Computed values

AcLaTl2Te4 in P2/m, monoclinic by DFT-HSE06 → average distance between Te and its 6 nearest neighbours 3.412 Å
Mg3SnSTe3 in Cm, monoclinic by DFT-HSE06 → average distance between Te and its 6 nearest neighbours 3.020 Å
CdSn5Te5S in Cm, monoclinic by DFT-r2SCAN → average distance between Te and its 6 nearest neighbours 3.189 Å, average distance between S and its 6 nearest neighbours 3.101 Å
CaPb2SnTeS3 in Pm, monoclinic by DFT-r2SCAN → average distance between Te and its 6 nearest neighbours 3.148 Å, average distance between S and its 6 nearest neighbours 3.002 Å
Cd6Sn2S4Te3Se in Fmm2, orthorhombic by DFT-r2SCAN → average distance between Te and its 6 nearest neighbours 3.003 Å
Pb2SnSTeSe in Cmcm, orthorhombic by DFT-HSE06 → average distance between Te and its 6 nearest neighbours 3.172 Å
Pb8Sn2Se6TeS3 in Pm by DFT-PBEsol → average distance between Te and its 6 nearest neighbours 3.143 Å, average distance between S and its 6 nearest neighbours 2.981 Å
Pb3STeSe in C2/m, monoclinic by DFT-PBEsol → average distance between Te and its 6 nearest neighbours 3.163 Å, average distance between Se and its 6 nearest neighbours 3.088 Å
Sr3SeTeS in C2/m, monoclinic by DFT-HSE06 → average distance between Te and its 6 nearest neighbours 3.238 Å, average distance between S and its 6 nearest neighbours 3.131 Å
BaCa4Te2Se3 in Cm, monoclinic by DFT-HSE06 → average distance between Te and its 6 nearest neighbours 3.219 Å, average distance between Se and its 6 nearest neighbours 3.087 Å
SrPb2Te2Se in C2, monoclinic by DFT-HSE06 → average distance between Te and its 6 nearest neighbours 3.268 Å, average distance between Se and its 6 nearest neighbours 3.166 Å
CaPb2SnTe4 in P2/m, monoclinic by DFT-r2SCAN → average distance between Te and its 6 nearest neighbours 3.236 Å